First-principles data

formula; space group; case; method; distance between Sn and its nearest neighbor In in the 0 charge state [Å]; Δr(Sn) from the lattice site, q = 0 [Å]; distance between Sn and its nearest neighbor In in the -1 charge state [Å]; Δr(Sn) from the lattice site, q = -1 [Å]; distance between Sn and its nearest neighbor In in the -2 charge state [Å]; Δr(Sn) from the lattice site, q = -2 [Å]
γ-InSe; R3m; Sn on Se's site, on the 3a site with 3 In neighbours at a mean 2.65 Å; DD-RSH-CAM; 2.75; 0.17; 2.76; 0.43; 2.78; 0.66